Relaxed structures from a DFT study of HCOOH adsorbed on Ru(0001) precovered with 1.3 cod per nm²

They can include metastable forms and reference structures, such as a clean host or a free molecule. Learned potentials proposed many of the starting structures, and made any amorphous part.

A slab (C17H26O2Ru100), relaxed in rev-vdW-DF2 with the first 50 atoms held:
145
Lattice="13.5531 0 0 -6.7765 11.7373 0 0 0 25" pbc="T T F"
Ru 0 1.565 6
Ru 2.711 1.565 6
Ru 5.421 1.565 6
Ru 8.132 1.565 6
Ru 10.842 1.565 6
Ru -1.355 3.912 6
Ru 1.355 3.912 6
Ru 4.066 3.912 6
Ru 6.777 3.912 6
Ru 9.487 3.912 6
Ru -2.711 6.26 6
Ru 0 6.26 6
Ru 2.711 6.26 6
Ru 5.421 6.26 6
Ru 8.132 6.26 6
Ru -4.066 8.607 6
Ru -1.355 8.607 6
Ru 1.355 8.607 6
Ru 4.066 8.607 6
Ru 6.776 8.607 6
Ru -5.421 10.955 6
Ru -2.711 10.955 6
Ru 0 10.955 6
Ru 2.711 10.955 6
Ru 5.421 10.955 6
Ru 1.355 0.782 8.138
Ru 4.066 0.782 8.138
Ru 6.777 0.782 8.138
Ru 9.487 0.782 8.138
Ru 12.198 0.782 8.138
Ru 0 3.13 8.138
Ru 2.711 3.13 8.138
Ru 5.421 3.13 8.138
Ru 8.132 3.13 8.138
Ru 10.843 3.13 8.138
Ru -1.355 5.477 8.138
Ru 1.355 5.477 8.138
Ru 4.066 5.477 8.138
Ru 6.777 5.477 8.138
Ru 9.487 5.477 8.138
Ru -2.711 7.825 8.138
Ru 0 7.825 8.138
Ru 2.711 7.825 8.138
Ru 5.421 7.825 8.138
Ru 8.132 7.825 8.138
Ru -4.066 10.172 8.138
Ru -1.355 10.172 8.138
Ru 1.355 10.172 8.138
Ru 4.066 10.172 8.138
Ru 6.777 10.172 8.138
Ru 0.004 1.568 10.277
Ru 2.716 1.558 10.268
Ru 5.415 1.563 10.275
Ru 8.121 1.578 10.26
Ru 10.847 1.554 10.28
Ru -1.358 3.936 10.269
Ru 1.344 3.911 10.273
Ru 4.066 3.921 10.255
Ru 6.787 3.914 10.285
Ru 9.489 3.91 10.251
Ru -2.693 6.25 10.263
Ru 5.419 6.243 10.276
Ru -0.019 6.25 10.262
Ru 2.718 6.261 10.274
Ru 8.118 6.266 10.265
Ru -4.068 8.602 10.268
Ru -1.362 8.599 10.271
Ru 1.355 8.615 10.281
Ru 4.063 8.629 10.27
Ru 6.777 8.616 10.263
Ru 2.723 10.948 10.273
Ru 5.403 10.948 10.271
Ru -5.422 10.962 10.27
Ru -2.709 10.959 10.265
Ru 0.004 10.958 10.261
Ru 1.372 0.8 12.334
Ru 4.07 0.775 12.335
Ru 6.751 0.793 12.329
Ru 0.044 3.073 12.325
Ru 2.736 3.114 12.324
Ru 5.412 3.118 12.329
Ru 8.125 3.088 12.315
Ru 4.043 5.427 12.321
Ru 9.475 5.49 12.337
Ru 5.46 7.841 12.336
Ru -2.733 7.891 12.324
Ru 8.149 7.858 12.306
Ru -4.069 10.157 12.33
Ru -1.346 10.19 12.323
Ru 1.287 10.166 12.325
Ru 6.858 10.171 12.327
Ru 9.46 0.804 12.352
Ru 12.24 0.763 12.369
Ru 10.85 3.129 12.351
Ru 1.385 5.432 12.35
Ru 6.78 5.482 12.393
Ru -0.043 7.854 12.363
Ru 2.707 7.852 12.359
Ru -1.346 5.469 12.828
Ru 4.068 10.17 12.823
H 9.632 0.919 14.207
H 11.922 0.87 14.246
H 10.606 3.345 14.243
H 9.447 5.294 14.182
H 1.429 5.674 14.186
H 0.262 7.655 14.222
H 3.009 7.69 14.216
H 5.283 7.651 14.17
C -2.96 5.491 14.327
C 0.273 5.497 14.329
C 4.881 8.745 14.319
C 3.261 11.564 14.335
H 6.838 3.288 14.359
C -2.232 4.239 14.414
C -0.451 6.752 14.393
C 3.433 8.762 14.392
C 4.711 11.547 14.412
O 6.76 5.691 14.61
H -3.425 7.476 14.935
H 1.314 10.95 14.933
H 0.734 3.525 14.966
H 6.825 9.325 14.954
C 0.144 4.377 15.35
C -2.831 6.629 15.326
C 5.791 9.414 15.335
C 2.343 10.874 15.332
O 6.852 3.541 15.368
C 6.796 4.84 15.507
C -1.304 3.926 15.584
C -1.383 7.09 15.554
C 2.692 9.398 15.565
C 5.463 10.896 15.57
H -1.375 8.18 15.705
H 6.402 11.448 15.733
H -1.317 2.841 15.774
H 1.763 8.835 15.753
H 0.622 4.68 16.303
H -3.304 6.339 16.287
H 5.765 8.85 16.289
H 2.34 11.434 16.289
H -1.72 4.403 16.489
H -0.97 6.638 16.473
H 3.312 9.281 16.471
H 4.86 11.022 16.487
H 6.784 5.152 16.566

A slab (C17H26O2Ru100), relaxed in rev-vdW-DF2 with the first 50 atoms held:
145
Lattice="13.5531 0 0 -6.7765 11.7373 0 0 0 25" pbc="T T F"
Ru 0 1.565 6
Ru 2.711 1.565 6
Ru 5.421 1.565 6
Ru 8.132 1.565 6
Ru 10.842 1.565 6
Ru -1.355 3.912 6
Ru 1.355 3.912 6
Ru 4.066 3.912 6
Ru 6.777 3.912 6
Ru 9.487 3.912 6
Ru -2.711 6.26 6
Ru 0 6.26 6
Ru 2.711 6.26 6
Ru 5.421 6.26 6
Ru 8.132 6.26 6
Ru -4.066 8.607 6
Ru -1.355 8.607 6
Ru 1.355 8.607 6
Ru 4.066 8.607 6
Ru 6.776 8.607 6
Ru -5.421 10.955 6
Ru -2.711 10.955 6
Ru 0 10.955 6
Ru 2.711 10.955 6
Ru 5.421 10.955 6
Ru 1.355 0.782 8.138
Ru 4.066 0.782 8.138
Ru 6.777 0.782 8.138
Ru 9.487 0.782 8.138
Ru 12.198 0.782 8.138
Ru 0 3.13 8.138
Ru 2.711 3.13 8.138
Ru 5.421 3.13 8.138
Ru 8.132 3.13 8.138
Ru 10.843 3.13 8.138
Ru -1.355 5.477 8.138
Ru 1.355 5.477 8.138
Ru 4.066 5.477 8.138
Ru 6.777 5.477 8.138
Ru 9.487 5.477 8.138
Ru -2.711 7.825 8.138
Ru 0 7.825 8.138
Ru 2.711 7.825 8.138
Ru 5.421 7.825 8.138
Ru 8.132 7.825 8.138
Ru -4.066 10.172 8.138
Ru -1.355 10.172 8.138
Ru 1.355 10.172 8.138
Ru 4.066 10.172 8.138
Ru 6.777 10.172 8.138
Ru -0.007 1.566 10.27
Ru 2.726 1.567 10.262
Ru 5.423 1.563 10.278
Ru 8.129 1.567 10.271
Ru 10.832 1.56 10.28
Ru -1.351 3.936 10.268
Ru 1.343 3.904 10.258
Ru 4.06 3.921 10.26
Ru 6.781 3.907 10.277
Ru 9.491 3.917 10.265
Ru -2.692 6.241 10.261
Ru 5.421 6.246 10.285
Ru -0.016 6.256 10.264
Ru 2.719 6.256 10.253
Ru 8.117 6.268 10.292
Ru -4.077 8.613 10.274
Ru -1.355 8.597 10.273
Ru 1.345 8.605 10.266
Ru 4.062 8.615 10.269
Ru 6.776 8.628 10.263
Ru -5.442 10.948 10.259
Ru 5.441 10.945 10.271
Ru -2.713 10.96 10.268
Ru -0.001 10.954 10.26
Ru 2.703 10.962 10.282
Ru 4.098 0.791 12.33
Ru 6.779 0.774 12.339
Ru 9.458 0.792 12.333
Ru 0.038 3.101 12.313
Ru 2.735 3.106 12.315
Ru 5.405 3.111 12.328
Ru 8.127 3.091 12.321
Ru 4.04 5.482 12.323
Ru 9.481 5.492 12.339
Ru 2.712 7.836 12.307
Ru 5.351 7.84 12.342
Ru -2.723 7.88 12.311
Ru -3.999 10.15 12.322
Ru -1.374 10.188 12.326
Ru 1.364 10.168 12.332
Ru 3.989 10.164 12.326
Ru 1.371 0.815 12.351
Ru 12.172 0.766 12.364
Ru 10.845 3.099 12.358
Ru 1.384 5.428 12.355
Ru 6.778 5.426 12.394
Ru -0.03 7.857 12.381
Ru 8.167 7.869 12.355
Ru -1.351 5.466 12.823
Ru 6.779 10.172 12.824
H 1.191 0.937 14.196
H 12.47 0.899 14.227
H 9.483 5.28 14.196
H 1.47 5.696 14.17
H 0.304 7.658 14.224
H 5.541 7.663 14.184
H 7.839 7.73 14.246
H 10.639 3.329 14.268
C -2.927 5.477 14.339
C 0.305 5.499 14.309
C 5.947 8.755 14.319
C -5.989 11.577 14.33
H 6.784 3.168 14.366
C -2.203 4.223 14.424
C -0.42 6.752 14.382
C 7.393 8.778 14.417
C 6.113 11.565 14.393
O 6.748 5.58 14.607
H -3.343 7.479 14.876
H 3.998 9.337 14.937
H -4.052 10.95 14.945
H 0.797 3.545 14.973
C 0.187 4.388 15.342
C -2.787 6.631 15.316
C 5.029 9.437 15.322
C -5.082 10.901 15.343
O 6.767 3.43 15.371
C 6.738 4.728 15.504
C 5.341 10.925 15.543
C -1.255 3.913 15.578
C -1.34 7.072 15.557
C 8.093 9.439 15.604
H -1.319 8.158 15.739
H 4.394 11.471 15.674
H -1.254 2.825 15.754
H -4.551 8.875 15.857
H 0.655 4.712 16.293
H -3.293 6.386 16.274
H 5.053 8.883 16.283
H -5.074 11.481 16.288
H -1.669 4.369 16.495
H -0.929 6.594 16.463
H 7.429 9.359 16.482
H 5.919 11.071 16.473
H 6.701 5.046 16.561

A slab (C17H26O2Ru100), relaxed in rev-vdW-DF2 with the first 50 atoms held:
145
Lattice="13.5531 0 0 -6.7765 11.7373 0 0 0 25" pbc="T T F"
Ru 0 1.565 6
Ru 2.711 1.565 6
Ru 5.421 1.565 6
Ru 8.132 1.565 6
Ru 10.842 1.565 6
Ru -1.355 3.912 6
Ru 1.355 3.912 6
Ru 4.066 3.912 6
Ru 6.777 3.912 6
Ru 9.487 3.912 6
Ru -2.711 6.26 6
Ru 0 6.26 6
Ru 2.711 6.26 6
Ru 5.421 6.26 6
Ru 8.132 6.26 6
Ru -4.066 8.607 6
Ru -1.355 8.607 6
Ru 1.355 8.607 6
Ru 4.066 8.607 6
Ru 6.776 8.607 6
Ru -5.421 10.955 6
Ru -2.711 10.955 6
Ru 0 10.955 6
Ru 2.711 10.955 6
Ru 5.421 10.955 6
Ru 1.355 0.782 8.138
Ru 4.066 0.782 8.138
Ru 6.777 0.782 8.138
Ru 9.487 0.782 8.138
Ru 12.198 0.782 8.138
Ru 0 3.13 8.138
Ru 2.711 3.13 8.138
Ru 5.421 3.13 8.138
Ru 8.132 3.13 8.138
Ru 10.843 3.13 8.138
Ru -1.355 5.477 8.138
Ru 1.355 5.477 8.138
Ru 4.066 5.477 8.138
Ru 6.777 5.477 8.138
Ru 9.487 5.477 8.138
Ru -2.711 7.825 8.138
Ru 0 7.825 8.138
Ru 2.711 7.825 8.138
Ru 5.421 7.825 8.138
Ru 8.132 7.825 8.138
Ru -4.066 10.172 8.138
Ru -1.355 10.172 8.138
Ru 1.355 10.172 8.138
Ru 4.066 10.172 8.138
Ru 6.777 10.172 8.138
Ru 5.421 6.267 10.246
Ru -0.006 1.559 10.262
Ru 2.73 1.556 10.262
Ru 5.406 1.554 10.27
Ru 8.145 1.57 10.255
Ru 10.847 1.556 10.28
Ru -1.353 3.928 10.267
Ru 1.358 3.921 10.268
Ru 4.077 3.909 10.278
Ru 6.777 3.914 10.271
Ru 9.496 3.919 10.272
Ru -2.694 6.249 10.264
Ru -0.013 6.249 10.286
Ru 2.71 6.253 10.275
Ru 8.131 6.257 10.278
Ru -4.075 8.612 10.263
Ru -1.355 8.593 10.28
Ru 1.361 8.61 10.278
Ru 4.067 8.605 10.273
Ru 6.767 8.603 10.272
Ru -0.003 10.947 10.261
Ru -5.412 10.958 10.272
Ru -2.697 10.977 10.265
Ru 2.702 10.957 10.273
Ru 5.42 10.961 10.256
Ru 1.332 0.744 12.347
Ru 12.205 0.734 12.325
Ru 9.484 0.786 12.327
Ru 0.015 3.142 12.339
Ru 2.75 3.13 12.344
Ru 5.451 3.117 12.312
Ru 8.151 3.122 12.307
Ru 1.417 5.469 12.328
Ru 9.448 5.461 12.321
Ru -2.752 7.816 12.35
Ru 2.688 7.85 12.323
Ru 5.409 7.88 12.348
Ru 8.137 7.862 12.312
Ru -4.106 10.115 12.313
Ru 1.388 10.151 12.321
Ru 4.061 10.194 12.328
Ru 6.771 10.161 12.314
Ru 6.821 0.784 12.355
Ru 10.804 3.133 12.379
Ru 6.818 5.424 12.384
Ru 4.038 5.469 12.417
Ru 0.029 7.824 12.371
Ru -1.351 10.163 12.352
Ru 4.07 0.759 12.826
Ru -1.342 5.471 12.826
C 5.346 5.968 14.071
H 6.855 0.559 14.198
H 1.302 0.966 14.192
H 2.493 2.935 14.221
H -0.176 2.961 14.167
H 11.111 2.951 14.231
H -2.602 7.949 14.192
H -1.107 10.363 14.236
C 2.454 0.784 14.331
C 5.704 0.771 14.325
C -0.589 4.057 14.327
H 4.239 5.489 14.271
C -2.195 6.853 14.326
H -0.311 7.901 14.27
C 3.19 2.03 14.401
C -2.038 4.037 14.386
C -0.748 6.847 14.433
C -1.816 11.264 14.407
O 6.364 5.304 14.511
O 5.257 7.323 14.559
H 6.161 2.766 14.933
H 9.396 6.243 14.885
H 6.145 7.526 14.932
H 1.343 4.649 14.985
H -4.779 10.545 14.958
C 5.576 1.912 15.321
C -3.134 6.16 15.301
C -4.191 11.397 15.347
C 0.307 4.716 15.364
C 10.746 4.678 15.536
C 4.127 2.358 15.562
C -0.027 6.193 15.607
C -2.742 10.95 15.579
H 4.112 3.445 15.739
H 9.805 4.124 15.683
H 0.904 6.747 15.805
H -2.726 9.864 15.768
H 6.061 1.626 16.276
H 0.281 4.141 16.311
H -3.152 6.713 16.262
H -4.671 11.694 16.301
H 3.72 1.892 16.476
H -2.218 4.551 16.462
H -0.657 6.308 16.507
H -2.326 11.426 16.484

A slab (C17H26O2Ru100), relaxed in rev-vdW-DF2 with the first 50 atoms held:
145
Lattice="13.5531 0 0 -6.7765 11.7373 0 0 0 25" pbc="T T F"
Ru 0 1.565 6
Ru 2.711 1.565 6
Ru 5.421 1.565 6
Ru 8.132 1.565 6
Ru 10.842 1.565 6
Ru -1.355 3.912 6
Ru 1.355 3.912 6
Ru 4.066 3.912 6
Ru 6.777 3.912 6
Ru 9.487 3.912 6
Ru -2.711 6.26 6
Ru 0 6.26 6
Ru 2.711 6.26 6
Ru 5.421 6.26 6
Ru 8.132 6.26 6
Ru -4.066 8.607 6
Ru -1.355 8.607 6
Ru 1.355 8.607 6
Ru 4.066 8.607 6
Ru 6.776 8.607 6
Ru -5.421 10.955 6
Ru -2.711 10.955 6
Ru 0 10.955 6
Ru 2.711 10.955 6
Ru 5.421 10.955 6
Ru 1.355 0.782 8.138
Ru 4.066 0.782 8.138
Ru 6.777 0.782 8.138
Ru 9.487 0.782 8.138
Ru 12.198 0.782 8.138
Ru 0 3.13 8.138
Ru 2.711 3.13 8.138
Ru 5.421 3.13 8.138
Ru 8.132 3.13 8.138
Ru 10.843 3.13 8.138
Ru -1.355 5.477 8.138
Ru 1.355 5.477 8.138
Ru 4.066 5.477 8.138
Ru 6.777 5.477 8.138
Ru 9.487 5.477 8.138
Ru -2.711 7.825 8.138
Ru 0 7.825 8.138
Ru 2.711 7.825 8.138
Ru 5.421 7.825 8.138
Ru 8.132 7.825 8.138
Ru -4.066 10.172 8.138
Ru -1.355 10.172 8.138
Ru 1.355 10.172 8.138
Ru 4.066 10.172 8.138
Ru 6.777 10.172 8.138
Ru -5.413 10.958 10.243
Ru 0.014 1.563 10.289
Ru 2.706 1.559 10.281
Ru 5.416 1.565 10.288
Ru 8.136 1.566 10.275
Ru 10.842 1.565 10.275
Ru -1.356 3.912 10.264
Ru 1.353 3.922 10.279
Ru 4.071 3.916 10.267
Ru 6.778 3.912 10.272
Ru 9.483 3.918 10.277
Ru -2.715 6.26 10.274
Ru 0.007 6.27 10.281
Ru 2.713 6.285 10.263
Ru 5.421 6.27 10.27
Ru 8.141 6.261 10.285
Ru -4.063 8.599 10.255
Ru -1.353 8.617 10.273
Ru 1.379 8.602 10.261
Ru 4.04 8.603 10.274
Ru 6.772 8.616 10.279
Ru -2.715 10.967 10.256
Ru -0.016 10.966 10.253
Ru 2.717 10.953 10.267
Ru 5.435 10.96 10.279
Ru 6.828 0.777 12.317
Ru 9.494 0.809 12.328
Ru 12.157 0.809 12.321
Ru 2.692 3.133 12.313
Ru 5.457 3.142 12.339
Ru 8.127 3.111 12.33
Ru 10.855 3.104 12.322
Ru -0.034 3.157 12.328
Ru -1.345 5.483 12.315
Ru 6.783 5.483 12.322
Ru -2.671 7.838 12.319
Ru -0.064 7.828 12.322
Ru 5.494 7.826 12.326
Ru 8.108 7.825 12.318
Ru -4.043 10.142 12.327
Ru -1.367 10.165 12.307
Ru 6.799 10.167 12.347
Ru 1.303 5.501 12.373
Ru 4.129 5.499 12.352
Ru 9.494 5.483 12.408
Ru 1.331 10.197 12.354
Ru 4.094 10.185 12.372
Ru 1.343 0.808 12.465
Ru 4.103 0.818 12.478
Ru 2.722 7.828 12.826
H 3.922 5.335 14.182
H 1.595 5.368 14.234
H -3.987 9.724 14.209
H 1.513 10.343 14.191
H 3.783 10.29 14.249
H 2.608 3.431 14.256
C 3.492 6.422 14.33
C 1.906 9.238 14.321
C -5.51 11.363 14.317
C 4.175 1.871 14.398
H 5.087 2.522 14.443
C 2.044 6.429 14.394
H 7.794 6.614 14.37
C 3.355 9.223 14.406
H 7.117 10.712 14.351
C 4.494 0.481 14.601
C 0.942 1.003 14.597
O 9.772 5.299 14.57
H 5.574 0.307 14.715
H -0.139 1.172 14.716
H -0.045 8.665 14.938
C -4.346 10.577 14.893
C 2.991 2.627 14.968
H 5.426 6.968 15.011
C 0.985 8.565 15.327
O 8.007 6.487 15.379
C 4.388 7.084 15.365
C -3.084 11.243 15.449
C 1.738 1.928 15.503
C 9.092 5.759 15.492
C 1.296 7.079 15.556
C 4.09 8.575 15.576
H 0.352 6.535 15.714
H 5.039 9.111 15.737
H -4.768 9.937 15.697
H -2.404 10.406 15.687
H 1.054 2.745 15.792
H 3.386 3.276 15.778
H 4.328 6.53 16.324
H 1.011 9.123 16.285
H 1.983 1.404 16.444
H -3.318 11.715 16.42
H 9.377 5.57 16.541
H 1.897 6.944 16.473
H 3.487 8.729 16.488

A slab (C16H24Ru100), relaxed in rev-vdW-DF2 with the first 50 atoms held:
140
Lattice="13.5531 0 0 -6.7765 11.7373 0 0 0 25" pbc="T T F"
Ru 0 1.565 6
Ru 2.711 1.565 6
Ru 5.421 1.565 6
Ru 8.132 1.565 6
Ru 10.842 1.565 6
Ru -1.355 3.912 6
Ru 1.355 3.912 6
Ru 4.066 3.912 6
Ru 6.777 3.912 6
Ru 9.487 3.912 6
Ru -2.711 6.26 6
Ru 0 6.26 6
Ru 2.711 6.26 6
Ru 5.421 6.26 6
Ru 8.132 6.26 6
Ru -4.066 8.607 6
Ru -1.355 8.607 6
Ru 1.355 8.607 6
Ru 4.066 8.607 6
Ru 6.776 8.607 6
Ru -5.421 10.955 6
Ru -2.711 10.955 6
Ru 0 10.955 6
Ru 2.711 10.955 6
Ru 5.421 10.955 6
Ru 1.355 0.782 8.138
Ru 4.066 0.782 8.138
Ru 6.777 0.782 8.138
Ru 9.487 0.782 8.138
Ru 12.198 0.782 8.138
Ru 0 3.13 8.138
Ru 2.711 3.13 8.138
Ru 5.421 3.13 8.138
Ru 8.132 3.13 8.138
Ru 10.843 3.13 8.138
Ru -1.355 5.477 8.138
Ru 1.355 5.477 8.138
Ru 4.066 5.477 8.138
Ru 6.777 5.477 8.138
Ru 9.487 5.477 8.138
Ru -2.711 7.825 8.138
Ru 0 7.825 8.138
Ru 2.711 7.825 8.138
Ru 5.421 7.825 8.138
Ru 8.132 7.825 8.138
Ru -4.066 10.172 8.138
Ru -1.355 10.172 8.138
Ru 1.355 10.172 8.138
Ru 4.066 10.172 8.138
Ru 6.777 10.172 8.138
Ru -5.412 10.957 10.244
Ru 0.012 1.564 10.29
Ru 2.705 1.559 10.28
Ru 5.416 1.566 10.289
Ru 8.136 1.564 10.271
Ru 10.84 1.565 10.271
Ru -1.355 3.912 10.272
Ru 1.35 3.923 10.28
Ru 4.072 3.915 10.266
Ru 6.777 3.912 10.28
Ru 9.485 3.918 10.274
Ru -2.712 6.258 10.27
Ru 0.005 6.272 10.277
Ru 2.713 6.285 10.264
Ru 5.421 6.271 10.27
Ru 8.138 6.261 10.273
Ru -4.066 8.599 10.266
Ru -1.352 8.617 10.27
Ru 1.378 8.601 10.263
Ru 4.042 8.601 10.274
Ru 6.771 8.615 10.28
Ru -2.715 10.966 10.257
Ru -0.016 10.966 10.253
Ru 2.717 10.954 10.268
Ru 5.436 10.96 10.28
Ru 6.826 0.776 12.317
Ru 9.493 0.811 12.329
Ru 12.156 0.811 12.321
Ru 2.69 3.133 12.313
Ru 5.455 3.141 12.338
Ru 8.14 3.13 12.338
Ru 10.845 3.13 12.335
Ru -0.034 3.157 12.329
Ru -1.373 5.478 12.33
Ru 6.808 5.483 12.329
Ru 9.492 5.485 12.34
Ru -2.683 7.816 12.325
Ru -0.067 7.827 12.325
Ru 5.497 7.825 12.328
Ru 8.117 7.797 12.326
Ru -4.042 10.145 12.327
Ru -1.365 10.165 12.306
Ru 6.796 10.171 12.349
Ru 1.305 5.503 12.37
Ru 4.126 5.498 12.352
Ru 1.329 10.197 12.355
Ru 4.095 10.184 12.372
Ru 1.342 0.806 12.462
Ru 4.104 0.82 12.478
Ru 2.719 7.832 12.822
H 3.93 5.328 14.176
H 1.602 5.37 14.228
H -3.957 9.714 14.2
H 1.511 10.341 14.194
H 3.782 10.287 14.25
H 2.576 3.421 14.256
C 3.502 6.42 14.32
C 1.905 9.237 14.323
H 7.134 10.68 14.344
C -5.498 11.342 14.308
C 4.161 1.877 14.397
H 5.066 2.539 14.443
C 2.053 6.43 14.392
C 3.353 9.221 14.406
C 4.497 0.492 14.601
C 0.938 0.977 14.595
H 5.579 0.331 14.718
H -0.144 1.131 14.716
H -0.046 8.653 14.938
C -4.327 10.566 14.883
C 2.97 2.62 14.968
H 5.443 6.989 14.968
C 4.409 7.085 15.345
C 0.985 8.56 15.327
C -3.072 11.242 15.444
C 1.726 1.906 15.503
C 1.305 7.076 15.556
C 4.089 8.569 15.574
H 0.364 6.527 15.717
H 5.028 9.116 15.75
H -4.743 9.92 15.685
H -2.384 10.411 15.68
H 1.033 2.713 15.799
H 3.358 3.273 15.778
H 4.375 6.523 16.299
H 1.006 9.117 16.285
H 1.98 1.38 16.44
H -3.312 11.707 16.416
H 1.909 6.943 16.472
H 3.476 8.701 16.483
